Calculated properties

a-InGaZnO4 model prepared by cooling at 3 K/ps, O atom (bonded to 1 In, 1 Ga and 1 Zn at 1.82 to 2.12 Å), defect-free, quenched sample 5 / LAK on r²SCAN geometries (remark: such values missed their lab check; a learned potential made the glass) / quadrupole coupling C_Q of ¹⁷O: 3.45 MHz
carbon-depositing step CH2C* → CH2* + C* on the (211) face of iridium / r²SCAN+rVV10//rev-vdW-DF2 (remark: the same calculation in rev-vdW-DF2 missed its lab check) / activation barrier from the adsorbed reactant: 1.65 eV
Si2=N• dangling bond near the Si3N4/Si(001) interface, 0.1 Å into the Si from interface 2, total charge 0, reaction: N-H → bare N + H in a nearby bond / RPBE (remark: one path at one site in one model; not checked against measurements) / forward barrier: 2.44 eV / reverse barrier: 0.76 eV / reaction energy (final less initial state): 1.68 eV
amorphous Si3N4 with 4.3 NH2 and 4.3 NH per nm², (benzene)(1,3-cyclohexadiene)ruthenium adsorbed on a full inhibitor layer of acetic acid (bound by AcOH + NH2* → C2H3O2* + NH3; 4.3 per nm²), less one molecule per cell,, 1.16 nm² cell / rev-vdW-DF2//r²SCAN+rVV10 (remark: not checked against measurements; one patch of a glass that a learned potential made; the slab has a lower form) / molecular adsorption energy (negative if bound): -0.72 eV